DFT results

Sc$_6$InS$_3$(10-2) surface (space group P2$_1$/m, #11), outermost layer S, subsurface Sc by r2SCAN meta-GGA => workfunction 3.77 eV
CuAlTeS (space group Cc, #9), Te-on-S antisite (TeS) by r²SCAN with HSE06 band edges => zero-phonon line for hole capture in charge state -2 2.18 eV, relaxation energy for hole capture in charge state -2 0.53 eV, mean phonon energy E$_{ph}$ for capture of a hole by the -2 charge state 28 meV, classical NMP hole-capture barrier (initial charge state -2) 1.27 eV, peak emission energy E$_{em}$ for hole capture at charge -2 (if radiative) 1.65 eV, FWHM at 300 K of the luminescence from hole capture by a centre of charge -2 0.41 eV
Rb2Cu2TiS4 (space group P42/mcm), interstitial H, in the growth that favours it most by r²SCAN with HSE06 band edges (remark: further charges may be stable) => defect formation energy at mid-gap 1.90 eV
CsSCN(100) surface (space group Pnma, #62), outermost layer S, subsurface CsC by r²SCAN+rVV10 => directionally averaged tensile surface stress 0.1 N/m
beta-PaH3 (space group Pm-3n), (210) surface, ending in 2 H over PaH2 and, on the other side, ending in H over 4 H by r2SCAN meta-GGA => avg. surface energy γ$_s$ 1.20 J m⁻², azimuthally averaged mean surface stress (tensile > 0) 0.9 N/m
NaCl-type SrSe, Li substituting for Sr (LiSr) by r²SCAN+rVV10 with HSE06 band edges (remark: further charges may be stable) => (0/-1) charge transition level above the VBM 0.50 eV, (0/-1) charge transition level below the CBM 2.57 eV
ordered AgAlTe$_{0.5}$S$_{1.5}$(001) surface (space group C2, #5), outermost layer Ag, subsurface Te, from the bulk band edges by r2SCAN meta-GGA => EA 3.74 eV
CdBeTe$_2$(110) surface (space group I-42d, #122), outermost layer Te, subsurface CdBe by r²SCAN+rVV10 => E$_{surf}$ 0.45 J m⁻²
CaIr2P2 (space group P3221), O on P's site by r²SCAN with HSE06 band edges => (0/-1) charge transition level above the VBM 0.01 eV, (0/-1) charge transition level below the CBM 0.72 eV
zircon-type ZrSiO$_4$, Ti$_{i}$ migration, charge state +2, unpaired electrons: 2 by HSE06 hybrid DFT => migration energy barrier along the [0 0 1] direction 0.32 eV
GdAuIn(11-21) surface (space group P-62m, #189), outermost layer AuIn, subsurface Gd by r2SCAN meta-GGA => workfunction 4.07 eV
KScO$_2$ (space group R-3m, #166), vacant O site (VO) by DD-RSH-CAM (remark: further charges may be stable) => (+2/+1) charge transition level above the VBM 3.76 eV, (+2/+1) charge transition level below the CBM 3.38 eV, (+1/0) charge transition level above the VBM 5.23 eV, (+1/0) charge transition level below the CBM 1.91 eV
ZrPd$_2$(110) surface (space group I4/mmm, #139), outermost layer ZrPd$_2$, subsurface ZrPd$_2$ by r2SCAN meta-GGA => workfunction 4.07 eV
BaMg$_3$Ge$_2$(001) surface (space group C2/m, #12), outermost layer half a plane of Mg, subsurface Mg and Ge and, on the other side, outermost layer half a plane of Mg, subsurface Ba by r2SCAN meta-GGA => avg. surface energy γ$_s$ 0.81 J m⁻², azimuthally averaged mean surface stress (tensile > 0) 0.9 N/m
MgTa2O6 (space group P42/mnm), Cr on Mg's site by HSE06 hybrid DFT => (+3/+2) charge transition level above the VBM 0.33 eV, (+3/+2) charge transition level below the CBM 4.07 eV, (+2/+1) charge transition level above the VBM 0.78 eV, (+2/+1) charge transition level below the CBM 3.63 eV, (+1/0) charge transition level above the VBM 4.03 eV, (+1/0) charge transition level below the CBM 0.38 eV
BaTa2O6 (space group Pbam) by r2SCAN meta-GGA => nearest-neighbour bond length d(Ta–O) 1.90 angstrom, nearest-neighbour bond length d(Ba–O) 2.72 angstrom